Simulation summary

compound  symmetry  system  method  remark  result
Ga₂In₂Ba  I4/mmm, No. 139  +1.2% biaxial strain in the (110) plane  DFT (PBEsol)  -  lowest zone-center optical phonon frequency (negative if imaginary) 45.83 cm⁻¹
CaAg  Cmcm  on the lattice of YAg  r2SCAN meta-GGA  -  lowest zone-center optical phonon frequency (negative if imaginary) 83.36 cm⁻¹
In₂AgCuSe₂Te₂  P1, No. 1  -  DFT (PBEsol)  -  lowest zone-center optical phonon frequency (negative if imaginary) 40.09 cm⁻¹
AlIn₃As₄  P3m1, No. 156  +1.5% biaxial strain in the (0001) plane  HSE06 hybrid DFT  -  lowest zone-center optical phonon frequency (negative if imaginary) 39.66 cm⁻¹
RhAgKRbH₆  P3m1, No. 156  -  DFT (PBEsol)  -  lowest zone-center optical phonon frequency (negative if imaginary) 13.23 cm⁻¹; mean clamped-ion dielectric constant 3.779; direction-averaged n(0) 1.944; extraordinary minus ordinary refractive index 0.493
Ga  Cmcm  at 3 GPa  HSE06 hybrid DFT  doubtful: it relaxed to a cell whose proportions differ from the given one's by over 8%  lowest zone-center optical phonon frequency (negative if imaginary) 52.12 cm⁻¹
Sn₃Se₄Te₂  P3̄m1, No. 164  +1.6% uniaxial strain along [11-20], other dimensions held  r²SCAN+D3(BJ)  -  lowest zone-center optical phonon frequency (negative if imaginary) 16.36 cm⁻¹
Mg3Y3ZnSi2  P-62m  -  PET-OMat-S (machine-learned potential)  -  lowest zone-center optical phonon frequency (negative if imaginary) 113.9 cm⁻¹
Fe₈Co  I4/mmm, No. 139  -  EAM (force field)  -  lowest zone-center optical phonon frequency (negative if imaginary) 139.9 cm⁻¹
In₂Au₂S₃Se  C2, No. 5  -  r2SCAN meta-GGA  -  lowest zone-center optical phonon frequency (negative if imaginary) 47.96 cm⁻¹
Ba3Sc4O9  R-3  -  DFT (PBEsol)  -  lowest zone-center optical phonon frequency (negative if imaginary) 52.52 cm⁻¹; mean clamped-ion dielectric constant 4.756; direction-averaged n(0) 2.181; extraordinary minus ordinary refractive index 0.062
AuSr₂O₂I  R3̄m, No. 166  -  vdW-DF2  -  lowest zone-center optical phonon frequency (negative if imaginary) 48.56 cm⁻¹
BaPb2V6O18  C2  +1.5% shear strain between [001] and [010]  HSE06 hybrid DFT  -  lowest zone-center optical phonon frequency (negative if imaginary) 23.34 cm⁻¹
Cd₂SnO₄ (cadmium orthostannate)  C2/m, No. 12  -  r2SCAN meta-GGA  -  lowest zone-center optical phonon frequency (negative if imaginary) 75.17 cm⁻¹
Cu₂CaSi₂N  I4/mmm, No. 139  -  r2SCAN meta-GGA  -  lowest zone-center optical phonon frequency (negative if imaginary) 124.2 cm⁻¹
AlGa₅InP₇  R3m, No. 160  -  PET-MAD-S 1.6 (machine-learned potential)  -  lowest zone-center optical phonon frequency (negative if imaginary) 38.79 cm⁻¹
PbBa₂F₆  Immm, No. 71  -0.8% biaxial strain in the (010) plane  SevenNet-l3i5+D3(BJ) (machine-learned potential)  -  lowest zone-center optical phonon frequency (negative if imaginary) 33.60 cm⁻¹
Al₃InPSb₃  R3m, No. 160  -2% uniaxial strain along [11-20]  HSE06 hybrid DFT  -  lowest zone-center optical phonon frequency (negative if imaginary) 42.39 cm⁻¹
B₂Ga₂Al₃As₇  R3m, No. 160  -  r2SCAN meta-GGA  -  lowest zone-center optical phonon frequency (negative if imaginary) 41.68 cm⁻¹
Cu₄BaSb₂  Cmmm, No. 65  -  DFT (PBEsol)  -  lowest zone-center optical phonon frequency (negative if imaginary) -52.02 cm⁻¹
InVPF₆  P3, No. 143  -  r2SCAN meta-GGA  -  lowest zone-center optical phonon frequency (negative if imaginary) 66.95 cm⁻¹
RhSrGe₃  I4mm, No. 107  -  DFT (PBEsol)  -  lowest zone-center optical phonon frequency (negative if imaginary) 104.5 cm⁻¹
GaCl₃ (gallium(III) chloride)  P1̄, No. 2  at 3 GPa  rVV10  -  lowest zone-center optical phonon frequency (negative if imaginary) 37.42 cm⁻¹
TlBiSe₂ (thallium bismuth selenide)  R3m, No. 160  -  r2SCAN meta-GGA  -  lowest zone-center optical phonon frequency (negative if imaginary) 39.04 cm⁻¹